Q: What does DFT (r2SCAN) give for KScO$_{2}$ (potassium scandium oxide) [P6$_{3}$/mmc]?
A: The lattice parameter along the a axis is 3.211 Å and the c-axis lattice parameter is 12.21 Å.

Task: estimate the DFT (PBEsol) result for a substitutional iron impurity at the copper site in intermetallic RhCu$_{2}$Al$_{4}$ [Cmmm] (on 1 of 8 sublattice sites).
Answer: lattice parameter along the a axis 6.000 Å, unit-cell parameter b 8.113 Å, c-axis lattice parameter 4.054 Å, mean distance between the dopant and its 12 nearest neighbours 2.613 Å and volumetric strain based on volume per atom -0.523 %

Q: What does DFT (r2SCAN) give for Te substituting for Sb (next to 4 Ga) in InGa4As2Sb3 [I-4m2] (1 in 15)?
A: The lattice parameter along the a axis is 4.271 Å, the c-axis lattice parameter is 30.40 Å, the mean distance between the dopant and its 4 nearest neighbours is 2.740 Å and the volumetric strain based on volume per atom is 0.884 %.

Q: What does DFT (r2SCAN) give for a substitutional cadmium impurity at the gallium site in intermetallic YPd$_{5}$Ga [P4/mmm] (on 1 of 4 sublattice sites)?
A: The lattice parameter along the a axis is 4.111 Å, the c-axis lattice parameter is 7.116 Å, the mean distance between the dopant and its 8 nearest neighbours is 2.636 Å and the volumetric strain based on volume per atom is 1.999 %.

Q: What does DFT (r2SCAN) give for a substitutional silver impurity at the germanium site in PdNiGe (palladium nickel germanide) [P4/nmm] (on 1 of 8 sublattice sites)?
A: The lattice parameter along the a axis is 3.597 Å, the c-axis lattice parameter is 6.340 Å, the mean distance between the dopant and its 9 nearest neighbours is 2.643 Å and the volumetric strain based on volume per atom is 1.326 %.

Q: What does DFT (r2SCAN) give for LiRuO$_{3}$ (lithium ruthenium oxide) [C2/m]?
A: The lattice parameter along the a axis is 4.933 Å, the unit-cell parameter b is 8.498 Å and the c-axis lattice parameter is 4.975 Å.

Task: estimate the hybrid DFT (HSE06) result for a substitutional titanium impurity at the phosphorus site in SrSnP$_{2}$O$_{8}$ [C2/m] (on 1 of 6 sublattice sites).
Answer: lattice parameter along the a axis 8.319 Å, unit-cell parameter b 5.346 Å, c-axis lattice parameter 7.488 Å, mean distance between the dopant and its 4 nearest neighbours 1.805 Å and volumetric strain based on volume per atom 2.744 %

Q: What does DFT (r2SCAN) give for a substitutional cadmium impurity at the indium site (site 4 of 4) in ScIn$_{4}$AlN$_{6}$ (scandium indium aluminum nitride) [P3m1] (on 1 of 16 sublattice sites)?
A: The lattice parameter along the a axis is 3.459 Å, the c-axis lattice parameter is 16.85 Å, the mean distance between the dopant and its 4 nearest neighbours is 2.220 Å and the volumetric strain based on volume per atom is 0.236 %.

Q: What does DFT (r2SCAN) give for Pt substituting for Pd (site 2 of 5) in ScNbPd14 [P4/mmm] (1 in 28)?
A: The lattice parameter along the a axis is 5.572 Å, the c-axis lattice parameter is 7.847 Å, the mean distance between the dopant and its 12 nearest neighbours is 2.782 Å and the volumetric strain based on volume per atom is 0.077 %.

Q: What does DFT (r2SCAN) give for a substitutional silver impurity at the zinc site in ZnMn$_{3}$O$_{7}$ (zinc manganese oxide) [R-3] (on 1 of 4 sublattice sites) (remark: not the ground state)?
A: The lattice parameter along the a axis is 7.530 Å, the c-axis lattice parameter is 14.68 Å, the mean distance between the dopant and its 4 nearest neighbours is 2.126 Å and the volumetric strain based on volume per atom is 2.734 %.

Task: estimate the DFT (r2SCAN) result for AgCuHgSiS$_{4}$ [I-4].
Answer: lattice parameter along the a axis 5.576 Å and c-axis lattice parameter 10.65 Å

Task: estimate the DFT (r2SCAN) result for Al4B3As7 [Imm2].
Answer: lattice parameter along the a axis 3.706 Å, unit-cell parameter b 25.99 Å and c-axis lattice parameter 5.430 Å

Task: estimate the DFT (r2SCAN) result for HfZr4Zn [P4/mmm].
Answer: lattice parameter along the a axis 3.223 Å, c-axis lattice parameter 12.50 Å, density ρ 7.784 g/cm3, average nearest-neighbor distance 3.042 Å and min. internuclear distance 2.906 Å

Q: What does hybrid DFT (HSE06) give for BaTiO3 [P21/m]?
A: The lattice parameter along the a axis is 5.684 Å, the unit-cell parameter b is 5.339 Å, the c-axis lattice parameter is 6.710 Å, the density ρ is 4.022 g/cm3, the average nearest-neighbor distance is 1.982 Å and the β (conventional cell) is 109.0 °.
Measurements on BaTiO3 (P4mm) find a density of 5.9 g/cm³ (single crystal, given as specific gravity).

Q: What does DFT (r2SCAN) give for Nb substituting for Bi in rhombohedral BiAlO3 [R3c] (1 in 8)?
A: The lattice parameter along the a axis is 5.351 Å, the c-axis lattice parameter is 13.31 Å, the mean distance between the dopant and its 6 nearest neighbours is 2.232 Å and the volumetric strain based on volume per atom is -1.138 %.

Task: estimate the DFT (r2SCAN) result for a substitutional gallium impurity at the boron site in MgRh$_{3}$B (magnesium rhodium boride) [Pm-3m] (25% Ga substitution).
Answer: lattice parameter along the a axis 4.145 Å, mean distance between the dopant and its 6 nearest neighbours 2.432 Å and volumetric strain based on volume per atom 5.106 %